DFT results

DFT (r2SCAN) predicts that TiWMn [Cmcm] has an average Bader volume per Ti atom of 9.6 Å^3, an average Bader volume per W atom of 19.0 Å^3 and an average Bader volume per Mn atom of 13.5 Å^3. r2SCAN+rVV10 gives BaLa5S6 [C2/m] a ρλ product along the least favorable axis of 17.1 ×10⁻¹⁶ Ω m². DFT (r2SCAN) gives CaMgPd2 [P4/mmm] a Ca–Pd nearest-neighbor distance of 2.88 angstrom and a Mg–Pd nearest-neighbor distance of 2.88 angstrom. r2SCAN+rVV10 predicts that NbIBr₃Cl [P1̄] has a formation energy relative to the convex hull of 9 meV per atom, a cohesive energy (E_coh) of 3.35 eV/atom, a ρ of 4.30 g cm⁻³ and a formation energy with SOC of -1.015 eV/atom. DFT (r2SCAN) gives VCrFeAl [F4̄3m] a formation energy per atom of -0.17 eV/atom. r2SCAN+rVV10 predicts that ordered Ta₀.₅Nb₀.₅Se₂ [P6̄m2] has a modulus of the niobium nuclear quadrupole coupling e²Qq/h of 60.6 MHz and a frequency of the uppermost Nb NQR line of 10.1 MHz. r2SCAN+U gives Sr₅Fe₄MoO₁₅ [C2/m] an average Bader volume per Sr atom of 15.5 Å^3, an average Bader volume per Fe atom of 7.0 Å^3, an average Bader volume per Mo atom of 8.1 Å^3 and an average Bader volume per O atom of 12.3 Å^3. DFT (r2SCAN) gives RbKPbO₃ [C2/c] a formation energy per atom of -1.37 eV/atom.